{"formula": "TaCo4Ga3", "sg": "I4/mmm, tetragonal", "case": "(100) slab, film 8.2 angstroms in thickness", "xc": "HSE06", "remark": "doubtful: it includes the strain energy of another functional's geometry", "E_surf [J m-2]": 1.6}
{"formula": "MgMnCu2S4", "sg": "I-42m, tetragonal", "case": "(100) slab, film 10.6 angstroms in thickness", "xc": "r2SCAN", "E_surf [J m-2]": 0.7}
{"formula": "FeCuO3", "sg": "R-3, rhombohedral", "case": "(0001) slab, film 4.5 angstroms in thickness", "xc": "PBEsol+SOC", "remark": "not the ground state; doubtful: it includes the strain energy of another functional's geometry", "E_surf [J m-2]": 0.5}
{"formula": "ScAgTe2O8", "sg": "Cmmm", "case": "(010) surface, 10.7 Å film", "xc": "PBEsol", "E_surf [J m-2]": 0.3}
{"formula": "BeZnTe2", "sg": "Cm", "case": "(010) surface, 4.1 Å film", "xc": "r2SCAN+SOC", "remark": "doubtful: it includes the strain energy of another functional's geometry", "E_surf [J m-2]": 0.3}
{"formula": "CaLa2Ni2", "sg": "Cmmm, orthorhombic", "case": "(100) slab, film 8.3 angstroms in thickness", "xc": "MS-PBEl", "remark": "doubtful: it includes the strain energy of another functional's geometry", "E_surf [J m-2]": 0.7}
{"formula": "KAuCl2", "sg": "C2/m, monoclinic", "case": "(100) slab, film 12.2 angstroms in thickness", "xc": "WC", "remark": "doubtful: it includes the strain energy of another functional's geometry", "E_surf [J m-2]": 0.1}
{"formula": "Au5Ag4Zn", "sg": "P4/mmm", "case": "(110) surface, 8.1 Å film", "xc": "HSE06", "remark": "doubtful: it includes the strain energy of another functional's geometry", "E_surf [J m-2]": 0.9}
{"formula": "VCoAs", "sg": "Pnma, orthorhombic", "case": "(001) slab, film 3.4 angstroms in thickness", "xc": "PET-OMat-S (machine-learned potential)", "E_surf [J m-2]": 1.6}
{"formula": "MnP-type vanadium monosulfide", "case": "(110) slab, film 5.5 angstroms in thickness", "xc": "PET-OMat-S (machine-learned potential)", "E_surf [J m-2]": 1.1}
{"formula": "MgPt2Zn2Ga2", "sg": "R-3m, rhombohedral", "case": "(11-20) slab, film 4.3 angstroms in thickness", "xc": "SevenNet-0 (machine-learned potential)", "E_surf [J m-2]": 0.8}
{"formula": "Sc4GaN5", "sg": "Immm, orthorhombic", "case": "(010) slab, film 8.9 angstroms in thickness", "xc": "SCAN+rVV10", "remark": "doubtful: it includes the strain energy of another functional's geometry", "E_surf [J m-2]": 1.4}
{"formula": "IrRhCoAl3", "sg": "P4mm", "case": "(110) surface, 6.2 Å film", "xc": "HSE06", "remark": "doubtful: it includes the strain energy of another functional's geometry", "E_surf [J m-2]": 2.2}
{"formula": "Ti2Pt3Zn2", "sg": "R-3m, rhombohedral", "case": "(0001) slab, film 13.2 angstroms in thickness", "xc": "r2SCAN+SOC", "E_surf [J m-2]": 1.0}
{"formula": "IrSbAs", "sg": "P21/c, monoclinic", "case": "(001) slab, film 5.9 angstroms in thickness", "xc": "PBEsol", "E_surf [J m-2]": 1.3}
{"formula": "ScCuGe", "sg": "P-62m, hexagonal", "case": "(10-10) slab, film 11.1 angstroms in thickness", "xc": "PBEsol", "E_surf [J m-2]": 1.9}
{"formula": "Ag3Cu2Al3", "sg": "P3m1", "case": "(11-20) surface, 4.3 Å film", "xc": "HSE06", "remark": "doubtful: it includes the strain energy of another functional's geometry", "E_surf [J m-2]": 1.0}
{"formula": "perovskite InCrO3", "case": "(100) slab, film 5.4 angstroms in thickness", "xc": "PET-OMat-S (machine-learned potential)", "remark": "not the ground state", "E_surf [J m-2]": 1.4}
{"formula": "PtAuAg2", "sg": "Pmm2, orthorhombic", "case": "(110) slab, film 4.6 angstroms in thickness", "xc": "vdW-DF-cx", "remark": "doubtful: it includes the strain energy of another functional's geometry", "E_surf [J m-2]": 1.5}
{"formula": "Ag2TeI4", "sg": "I4/m, tetragonal", "case": "(100) slab, film 12.0 angstroms in thickness", "xc": "r2SCAN", "E_surf [J m-2]": 0.2}
{"formula": "ZnAlNO", "sg": "Pca21, orthorhombic", "case": "(100) slab, film 11.0 angstroms in thickness", "xc": "OFR2", "remark": "doubtful: it includes the strain energy of another functional's geometry", "E_surf [J m-2]": 1.7}
{"formula": "CrRh2Co", "sg": "I4/mmm", "case": "(100) surface, 5.6 Å film", "xc": "PET-OMat-S (machine-learned potential)", "E_surf [J m-2]": 2.5}
{"formula": "AuCu2In4", "sg": "C2/m", "case": "(100) surface, 7.1 Å film", "xc": "PET-MAD-S 1.6 (machine-learned potential)", "E_surf [J m-2]": 0.9}
{"formula": "CsLiCd3O4", "sg": "Cm", "case": "(010) surface, 5.6 Å film", "xc": "r2SCAN", "E_surf [J m-2]": 0.8}
{"formula": "RuO2 (ruthenium(IV) oxide)", "sg": "C2/m, monoclinic", "case": "(100) slab, film 20.7 angstroms in thickness", "xc": "r2SCAN+rVV10", "E_surf [J m-2]": 1.5}
{"formula": "Nb4AgSnC2", "sg": "P-6m2, hexagonal", "case": "(11-20) slab, film 6.3 angstroms in thickness", "xc": "r2SCAN", "E_surf [J m-2]": 2.1}
{"formula": "Y2Pt2In3", "sg": "C2/m, monoclinic", "case": "(110) slab, film 11.9 angstroms in thickness", "xc": "HISS+SOC", "remark": "doubtful: it includes the strain energy of another functional's geometry", "E_surf [J m-2]": 1.3}
{"formula": "Nb3V4Sn2", "sg": "P-3m1, trigonal", "case": "(11-20) slab, film 6.7 angstroms in thickness", "xc": "HSE06", "remark": "doubtful: it includes the strain energy of another functional's geometry", "E_surf [J m-2]": 2.1}
{"formula": "KNaCdSnS4", "sg": "I-4, tetragonal", "case": "(100) slab, film 13.9 angstroms in thickness", "xc": "SCAN+rVV10", "remark": "doubtful: it includes the strain energy of another functional's geometry", "E_surf [J m-2]": 0.4}
{"formula": "WMoGe2Si2", "sg": "P4/mmm, tetragonal", "case": "(110) slab, film 6.9 angstroms in thickness", "xc": "r2SCAN+SOC", "remark": "doubtful: it includes the strain energy of another functional's geometry", "E_surf [J m-2]": 2.1}
{"formula": "TaPt", "sg": "Cmcm, orthorhombic", "case": "(110) slab, film 10.8 angstroms in thickness", "xc": "PET-MAD-S 1.6 (machine-learned potential)", "E_surf [J m-2]": 2.3}
{"formula": "LiZrRhSn", "sg": "F-43m, cubic", "case": "(110) slab, film 9.0 angstroms in thickness", "xc": "optB88-vdW", "remark": "doubtful: it includes the strain energy of another functional's geometry", "E_surf [J m-2]": 1.6}